Computed values

According to r²SCAN, KZn2(BO3)Br2 (R32) has a net spin moment of 0.00 μB/atom.

According to r²SCAN, Rb4Au7Sn2 (#166) has a net spin moment of 0.00 μB/atom.

At the r²SCAN level, NbSe (P-6m2) shows a net spin moment of 0.00 μB/atom.

At the r²SCAN level, Be7SiN6 (Pc) shows a net spin moment of 0.00 μB/atom.

According to r²SCAN, K2LiInAs2 (#64) has a net spin moment of 0.00 μB/atom.

At the r²SCAN level, Cs3Au3Sb2 (#166) shows a net spin moment of 0.00 μB/atom.

At the r²SCAN level, zinc thiogallate (#121) shows a net spin moment of 0.00 μB/atom.

At the r2SCAN+rVV10 level, γ-Sr2GeSe4 shows a net spin moment of 0.00 μB/atom.

According to GGA-PBEsol, LiCaCd (#74) has a net spin moment of 0.00 μB/atom.

According to r2SCAN+rVV10, CsZnSb (#187) has a net spin moment of 0.00 μB/atom.

According to r2SCAN+rVV10, KAg2P (#129) has a net spin moment of 0.00 μB/atom.

At the optB86b-vdW level, Si2H2BrCl (Pm) shows a net spin moment of 0.00 μB/atom.

At the r2SCAN+rVV10 level, NaMgBi (#186) shows a net spin moment of 0.00 μB/atom.

At the GGA-PBE level, cubic perovskite SrNbO3 shows a net spin moment of 0.00 μB/atom.

According to optB86b-vdW, TlHgF (#99) has a net spin moment of 0.00 μB/atom.

According to r2SCAN+rVV10, ZnC8 (P-3m1) has a net spin moment of 0.00 μB/atom.

At the r2SCAN+D4 level, HgZrO3 (#12) shows a net spin moment of 0.00 μB/atom.

At the r²SCAN level, La2NiFeO6 (#12) shows a net spin moment of 0.00 μB/atom.

According to r2SCAN+rVV10, nickel monoboride (#63) has a net spin moment of 0.00 μB/atom.

At the r2SCAN+rVV10 level, Ac2BiSbO2 (#115) shows a net spin moment of 0.00 μB/atom.

According to GGA-PBE, ThIr3Al2 (#191) has a net spin moment of 0.00 μB/atom.

At the LDA level, HgPb2 (#139) shows a net spin moment of 0.00 μB/atom.

At the r²SCAN level, φ-AgIn2 (I4/mcm) shows a net spin moment of 0.00 μB/atom.

At the r2SCAN+rVV10 level, calcium zinc oxysulfide (#186) shows a net spin moment of 0.00 μB/atom.

At the r2SCAN+rVV10 level, Na2AgBi (#63) shows a net spin moment of 0.00 μB/atom.

At the r²SCAN level, Ti4AlGeN2 (P-6m2) shows a net spin moment of 0.00 μB/atom.

At the r2SCAN+rVV10 level, NaAcSb2Te (#129) shows a net spin moment of 0.00 μB/atom.

At the r²SCAN level, ZrSnO3 (#160) shows a net spin moment of 0.00 μB/atom.

According to r2SCAN+rVV10, Cs2Al2O3(O2) (#12) has a net spin moment of 0.00 μB/atom.

According to r²SCAN, MgRuSb (#129) has a net spin moment of 0.00 μB/atom.

At the r2SCAN+rVV10 level, BaPb4S5 (R-3m) shows a net spin moment of 0.00 μB/atom.

At the r2SCAN+D4 level, AuAlS2 (#166) shows a net spin moment of 0.00 μB/atom.